Simulation summary

At the r2SCAN level, ZnNi₁₂Mn₃ (space group P4/mmm) shows a worst-axis resistivity scaling figure of merit ρ0 × λ of 16.4 ×10⁻¹⁶ Ω m² and a spin polarization of the current of 42 %.

According to r2SCAN, CrMnPt6 (space group P4/mmm) has a worst-axis resistivity scaling figure of merit ρ0 × λ of 19.9 ×10⁻¹⁶ Ω m².

According to r2SCAN, Sn₂CoMg₈ (space group C2/m) has a worst-axis resistivity scaling figure of merit ρ0 × λ of 35.3 ×10⁻¹⁶ Ω m².

According to r2SCAN, MnNiSb2 (space group P-3m1) has a worst-axis resistivity scaling figure of merit ρ0 × λ of 17.0 ×10⁻¹⁶ Ω m².